| compound | space group | case | theory | remark | ΔE_sub [eV] |
|---|---|---|---|---|---|
| delafossite GaAgO2 | R-3m | H dopant on an O site (H_O), 1-in-14 replacement | PBEsol+D3(BJ) | doubtful: it includes the strain energy of another functional's geometry | 3.98 |
| Bi6AuPd3Sb2 | R-3 | Zn dopant on an Au site (Zn_Au), 1-in-4 replacement | PBEsol | - | 0.53 |
| W3Al | Pm-3n | In substituting for Al, 1 in 8 | BEEF-vdW | doubtful: it includes the strain energy of another functional's geometry | 2.11 |
| chalcopyrite MgGeP2 | - | Pt dopant on a Mg site (Pt_Mg), 1-in-8 replacement | r2SCAN+rVV10 | doubtful: it includes the strain energy of another functional's geometry | 1.27 |